1. Zr5Ru4Pd (space group P4/mmm): r2SCAN wavelength of the dip in R(λ) 450 nm, reflectivity at the dip 45 %
2. Nb9PdAs7 (space group P-6): r2SCAN reflectance at a wavelength of 450 nm 47 %, reflectance at a wavelength of 550 nm 49 %, reflectance at a wavelength of 633 nm 53 %, reflectance at a wavelength of 650 nm 54 %
3. Mg2Ag7InSb2 (space group Cmmm): r2SCAN unscreened Drude plasma frequency ħω_p 4.05 eV, lowest of the three principal unscreened plasma energies 3.26 eV, energy of the lowest plasmon mode 10.55 eV, plasmonic quality factor −ε1/ε2 at 633 nm 0.33, percentage of solar radiation absorbed by an opaque slab 36 %, fraction of daylight transmitted by a 10-nm-thick film 24 %
4. BaBiTeO6 (space group P312): r2SCAN avg. Bader charge (Ba) 1.71 e, avg. Bader charge (Bi) 2.21 e, avg. Bader charge (Te) 3.37 e, avg. Bader charge (O) -1.22 e